DFT results

BaPdV₂O₈ (P-3, no. 147) was studied in r2SCAN, where its u_rms of O along c at 298 K equals 0.111 Å and its 298 K rms displacement ⟨u_⊥c²⟩^(1/2) of oxygen atoms equals 0.102 Å.

wolframite-type GaTaO4 (P2/c) was studied in r2SCAN, where its square root of the a-axis mean-square displacement of O at 298 K equals 0.069 Å, its square root of the b-axis mean-square displacement of O at 298 K equals 0.070 Å and its u_rms of O along c at 298 K equals 0.067 Å.

Within r2SCAN, AgCrHfS₄ (Imma, no. 74) is found to have a square root of the a-axis mean-square displacement of Hf at 298 K of 0.113 Å, a square root of the b-axis mean-square displacement of Hf at 298 K of 0.098 Å, a u_rms of Hf along c at 298 K of 0.103 Å, a square root of the a-axis mean-square displacement of S at 298 K of 0.091 Å, a square root of the b-axis mean-square displacement of S at 298 K of 0.095 Å and a u_rms of S along c at 298 K of 0.093 Å.

Rb₄La₃YS₈ (R-3m, no. 166) was studied in r²SCAN+rVV10, where its u_rms of Rb along c at 298 K equals 0.113 Å, its 298 K rms displacement ⟨u_⊥c²⟩^(1/2) of rubidium atoms equals 0.134 Å, its u_rms of La along c at 298 K equals 0.103 Å, its 298 K rms displacement ⟨u_⊥c²⟩^(1/2) of lanthanum atoms equals 0.083 Å, its u_rms of Y along c at 298 K equals 0.100 Å and its 298 K rms displacement ⟨u_⊥c²⟩^(1/2) of yttrium atoms equals 0.085 Å.